silicon carbide (SiC) (P3m1, #156), N replacing C (site 3 of 5), 1 in 20 by PBE (remark: doubtful) → total magnetic moment per cell 0.125 μB, max. atomic spin moment m_s 0.005 μB
β-nickel(II) sulfide by PBEsol → formation energy -0.5 eV atom⁻¹; vs experiment: formation enthalpy -82 kJ/mol (millerite, 298.15 K)